Compound	System	Method	Remark	Initial-state Zn 1s core-level shift (CLS) from the mean Zn binding energy in the defect-free film [eV]	Initial-state Zn 1s core-level binding energy shift relative to the same atom in the defect-free structure [eV]
amorphous indium gallium zinc oxide with an atomic ratio of In:Ga:Zn = 1:1:4	Zn atom (bonded to 4 O; 2.36 Å from the defect) at an O vacancy holding two H (charge +2; as one H on metal and a hydroxyl; the missing O was bonded to 2 Ga and 1 Zn; nearest metals Ga at 1.8 Å, Zn at 1.9 Å, Ga at 2.0 Å, Ga at 3.2 Å and Ga at 3.4 Å)	r2SCAN	not checked against measurements; a learned potential made the glass; without the cell's charged background, about 0.2 eV higher per unit of positive charge; with the core hole its sign may differ	0.27	0.48
amorphous InGaZnO4 of low density (5.53 g/cm³)	Zn atom (bonded to 5 O; to 3 O without the defect; 2.60 Å from the defect) at interstitial H (charge +1; as a hydroxyl; nearest metals Ga at 2.3 Å, Zn at 2.6 Å, Zn at 2.9 Å, Zn at 3.6 Å and Zn at 3.6 Å)	r2SCAN	not checked against measurements; a learned potential made the glass; includes a lasting rearrangement of the glass; without the cell's charged background, about 0.2 eV higher per unit of positive charge; with the core hole its sign may differ	0.00	-0.07
amorphous indium gallium zinc oxide with an atomic ratio of In:Ga:Zn = 1:3:2	Zn atom (bonded to 4 O; 3.38 Å from the defect) at an O vacancy (charge 0; the missing O was bonded to 1 In, 1 Ga and 1 Zn; nearest metals Zn at 1.5 Å, Ga at 1.6 Å, In at 2.5 Å, Ga at 3.1 Å and Ga at 3.1 Å)	r2SCAN	not checked against measurements; a learned potential made the glass; with the core hole its sign may differ	-0.17	-0.07
amorphous indium gallium zinc oxide with an atomic ratio of In:Ga:Zn = 1:1:2	Zn atom (bonded to 3 O; to 4 O without the defect; 1.84 Å from the defect) at an O vacancy (charge 0; the missing O was bonded to 1 In and 2 Zn; nearest metals In at 1.8 Å, Zn at 1.8 Å, Zn at 2.2 Å, Zn at 2.8 Å and In at 3.4 Å)	r2SCAN	not checked against measurements; a learned potential made the glass; with the core hole its sign may differ	0.65	0.65